BEEF-vdW on rev-vdW-DF2 geometries gives an ordered monolayer of the thiol C11H24S (R-SH → RS* + H*, R = undecyl, H* on a surface anion) on pristine (-111) facet of monoclinic-phase ZrO2 (2.25 molecules per square nanometre, with 1 in the computational cell) (remark: this kind of calculation missed its lab check; such changes were mostly too negative) a vacuum level shift ΔE_vac on coating, excluding band bending of -0.63 eV.
optB88-vdW on rev-vdW-DF2 geometries gives an ordered monolayer of the thiol C11H22S (R-SH → RS* + ½ H2, R = undec-10-enyl) on clean copper (111) surface (3.64 molecules per square nanometre, with 1 in the computational cell) (remark: this kind of calculation missed its lab check; without the metal adatoms that real thiolates bind; such changes were mostly too negative; noisy by about 0.05 eV) a work function change upon coating of -0.79 eV.
BEEF-vdW on rev-vdW-DF2 geometries predicts that an ordered monolayer of the aminosilane C8H21NSi (O-H* + R-SiMe2(NMe2) → O-SiMe2R* + HNMe2, R = butyl) on hydroxylated α-Al2O3(0001), with 15.3 bridging OH per nm² (3.41 molecules per nm², 2 per cell) (remark: this kind of calculation missed its lab check; such changes were mostly too negative) has a vacuum level shift ΔE_vac on coating, excluding band bending of 0.45 eV.
r2SCAN+rVV10 on rev-vdW-DF2 geometries predicts that an ordered monolayer of the phosphonic acid C12H24F3O3P (R-PO(OH)2 → RPO3H* + H*, R = 12,12,12-trifluorododecyl, H* on a surface anion) on unfunctionalized Cu2O(111) (3.23 molecules per square nanometre, with 1 in the computational cell) (remark: this kind of calculation missed its lab check; such changes were mostly too negative; a non-stoichiometric surface may be more stable; includes a rearrangement of the surface) has a vacuum level shift ΔE_vac on coating, excluding band bending of 0.03 eV.
optB88-vdW on rev-vdW-DF2 geometries predicts that an ordered monolayer of the alkyne C20H38 (R-C≡CH → RCC* + ½ H2, R = octadecyl) on clean ruthenium (0001) surface (3.97 molecules per square nanometre, with 1 in the computational cell) (remark: this kind of calculation missed its lab check; such changes were mostly too negative; noisy by about 0.05 eV) has a work function change upon coating of -1.24 eV.
BEEF-vdW on rev-vdW-DF2 geometries gives an ordered monolayer of the phosphonic acid C11H23O3P (R-PO(OH)2 → RPO3H* + ½ H2, R = undec-10-enyl) on bare Mo(110) (3.58 molecules per nm², 1 per cell) (remark: this kind of calculation missed its lab check; such changes were mostly too negative) a work function change upon coating of -1.47 eV.
rev-vdW-DF2 gives an ordered monolayer of the phosphonic acid C4H11O3P (R-PO(OH)2 → RPO3H* + ½ H2, R = butyl) on clean tantalum (110) surface (5.21 molecules per square nanometre, with 2 in the computational cell) (remark: this kind of calculation missed its lab check; such changes were mostly too negative; a proton has passed between the heads, so the equation gives their average form) a work function change upon coating of -2.72 eV.
rev-vdW-DF2 gives an ordered monolayer of the amine C10H6F17N (R-NH2 → RNH2*, R = 1H,1H,2H,2H-perfluorodecyl) on pristine (101) face of TiO2 in the anatase structure (2.07 molecules per square nanometre, with 2 in the computational cell) (remark: this kind of calculation missed its lab check; such changes were mostly too negative) a vacuum level shift ΔE_vac on coating, excluding band bending of -1.22 eV.
BEEF-vdW on rev-vdW-DF2 geometries predicts that an ordered monolayer of the alcohol C10H5F17O (R-OH → RO* + H*, R = 1H,1H,2H,2H-perfluorodecyl, H* on a surface anion) on pristine (001) facet of monoclinic-phase WO3 (3.69 molecules per square nanometre, with 2 in the computational cell) (remark: this kind of calculation missed its lab check; such changes were mostly too negative; protons moved, so the layer isn't quite the equation's product) has a vacuum level shift ΔE_vac on coating, excluding band bending of -0.36 eV.
r2SCAN+rVV10 on rev-vdW-DF2 geometries predicts that an ordered monolayer of the phosphonic acid C12H27O3P (R-PO(OH)2 → RPO3* + H2, R = dodecyl) on bare TiN(100) (4.48 molecules per nm², 2 per cell) (remark: this kind of calculation missed its lab check; such changes were mostly too negative) has a work function change upon coating of 2.08 eV.
rev-vdW-DF2 gives an ordered monolayer of the carboxylic acid C9H18O2 (R-COOH → RCOO* + ½ H2, R = octyl) on clean gold (111) surface (5.49 molecules per square nanometre, with 2 in the computational cell) (remark: this kind of calculation missed its lab check; such changes were mostly too negative; without the herringbone reconstruction) a work function change upon coating of -1.03 eV.
rev-vdW-DF2 predicts that an ordered monolayer of the thiol C8H18S (R-SH → RS* + ½ H2, R = octyl) on clean rhodium (111) surface (5.36 molecules per square nanometre, with 1 in the computational cell) (remark: this kind of calculation missed its lab check; such changes were mostly too negative) has a work function change upon coating of -2.00 eV.
r2SCAN+rVV10 on rev-vdW-DF2 geometries gives an ordered monolayer of the thiol C12H26S (R-SH → RS* + H*, R = dodecyl, H* on a surface anion) on unfunctionalized AlN(10-10) (2.59 molecules per square nanometre, with 2 in the computational cell) (remark: this kind of calculation missed its lab check; such changes were mostly too negative) a vacuum level shift ΔE_vac on coating, excluding band bending of -0.66 eV.
rev-vdW-DF2 gives an ordered monolayer of the phosphonic acid C4H11O3P (R-PO(OH)2 → RPO3* + H2, R = butyl) on clean cobalt (0001) surface (3.17 molecules per square nanometre, with 1 in the computational cell) (remark: this kind of calculation missed its lab check; such changes were mostly too negative) a work function change upon coating of -1.33 eV.
r2SCAN+rVV10 on rev-vdW-DF2 geometries predicts that an ordered monolayer of the carboxylic acid C19H38O2 (R-COOH → RCOO* + H*, R = octadecyl, H* on a surface anion) on pristine (001) facet of monoclinic-phase HfO2 (3.79 molecules per square nanometre, with 1 in the computational cell) (remark: this kind of calculation missed its lab check; such changes were mostly too negative; includes a rearrangement of the surface) has a vacuum level shift ΔE_vac on coating, excluding band bending of -1.83 eV.
BEEF-vdW on rev-vdW-DF2 geometries predicts that an ordered monolayer of the thiol C8H18S (R-SH → RS* + ½ H2, R = octyl) on bare Pt(111) (4.28 molecules per nm², 2 per cell) (remark: this kind of calculation missed its lab check; such changes were mostly too negative) has a work function change upon coating of -2.06 eV.
r2SCAN+rVV10 on rev-vdW-DF2 geometries predicts that an ordered monolayer of the thiol C6H6S (R-SH → RS* + ½ H2, R = phenyl) on clean silver (111) surface (3.47 molecules per square nanometre, with 1 in the computational cell) (remark: this kind of calculation missed its lab check; without the metal adatoms that real thiolates bind; such changes were mostly too negative) has a work function change upon coating of -0.29 eV.
rev-vdW-DF2 predicts that an ordered monolayer of the silanetriol C6H8O3Si (O-H* + R-Si(OH)3 → O-Si(OH)2R* + H2O, R = phenyl) on α-quartz SiO2(0001) with 9.7 geminal silanols per nm² (3.25 molecules per nm², 2 per cell) (remark: this kind of calculation missed its lab check; such changes were mostly too negative; the silanes aren't cross-linked) has a vacuum level shift ΔE_vac on coating, excluding band bending of -1.48 eV.
rev-vdW-DF2 gives an ordered monolayer of the alkene C12H7F17 (Si-H* + R-CH=CH2 → Si-CH2CH2R*, R = 1H,1H,2H,2H-perfluorodecyl) on H/Si(100)-(2×1) (1 H on each dimer atom) (3.38 molecules per square nanometre, with 2 in the computational cell) (remark: this kind of calculation missed its lab check; such changes were mostly too negative) a vacuum level shift ΔE_vac on coating, excluding band bending of 0.66 eV.
optB88-vdW on rev-vdW-DF2 geometries gives an ordered monolayer of the silanetriol C12H28O3Si (O-H* + R-Si(OH)3 → O-Si(OH)2R* + H2O, R = dodecyl) on β-Si3N4(0001) (6.0 OH/nm², 6.0 NH/nm²) (4 molecules per square nanometre, with 2 in the computational cell) (remark: this kind of calculation missed its lab check; such changes were mostly too negative; the silanes aren't cross-linked) a vacuum level shift ΔE_vac on coating, excluding band bending of -1.65 eV.
optB88-vdW on rev-vdW-DF2 geometries gives an ordered monolayer of the amine C6H7N (R-NH2 → RNH2*, R = phenyl) on clean tungsten (110) surface (4.04 molecules per square nanometre, with 2 in the computational cell) (remark: this kind of calculation missed its lab check; such changes were mostly too negative; noisy by about 0.05 eV) a work function change upon coating of -2.09 eV.